Simulation summary

| formula | symmetry | theory | bulk modulus B_0 [GPa] | observed |
|---|---|---|---|---|
| monoclinic Rb₆Na₂Au₄Bi₃Sb | Cm, monoclinic | PET-OMat-S+D3(BJ) (machine-learned potential) | 18 | - |
| CdSnAsSb | Cm | r²SCAN | 44 | - |
| Hf4AlP | I422 | GGA-PBEsol | 140 | - |
| Cu3AgO4 | Pmmm | GGA-PBEsol | 146 | - |
| cubic yttrium iridate | Fd3̄m, cubic | SevenNet-l3i5 (machine-learned potential) | 191 | - |
| rhombohedral vanadium aluminum carbide | R3m, rhombohedral | PET-MAD-S 1.6 (machine-learned potential) | 160 | V2AlC (MAX phase, P63/mmc): bulk modulus = 201 GPa |
| MgCdZn3Te5 | R3m | GGA-PBEsol | 45 | - |
| orthorhombic Sc₂AlP₃ | C222, orthorhombic | PET-OMAD-S (machine-learned potential) | 73 | - |